1. TiNbAl6 in P4/mmm: r2SCAN meta-GGA E_f -0.5 eV/atom
2. CdMgS2 in Pmn21: DFT (PBEsol) E_f -1.0 eV/atom
3. RuPdGaAl in F-43m: OFR2 E_f -0.6 eV/atom
4. α-CdP2: optB86b-vdW (remark: doubtful: it includes the strain energy of another functional's geometry) E_f -0.1 eV/atom